| crystal | space group | case | method | remark | defect formation enthalpy ΔHf [eV] |
|---|---|---|---|---|---|
| Sc2AgSi2 | P4/mbm | neutral Xe interstitial, 30-atom cell, from the pure elements | r²SCAN+SOC | doubtful: it includes the strain energy of another functional's geometry | 6.5 |
| Co3Ag2Cu3 | Cm | neutral Co vacancy (next to 5 Ag, 2 Co and 5 Cu), 24-atom cell, from the pure elements | MACE-MPA-0 (machine-learned potential) | - | 0.0 |
| KIO3 | R3, No. 146 | neutral oxygen vacancy (site 3 of 4), 40 atoms per supercell, pure elements as reference | DFT-PBEsol | - | 1.8 |
| Ti4AgCu3Al4 | Amm2, No. 38 | neutral copper vacancy (site 2 of 2), 36 atoms per supercell, pure elements as reference | DFT-r2SCAN | - | 1.6 |